Computed values

We ran RPBE//r2SCAN+rVV10 on the reaction Hf* + F* + CH4(g) → Hf(CH3)* + HF(g) at a top Hf atom (originally bonded to 6 F) on amorphous HfF4 (1.39 nm² cell) (remark: not checked against measurements; one site of one small amorphous model) and found that its ΔE_uptake of the ligand is 2.40 eV.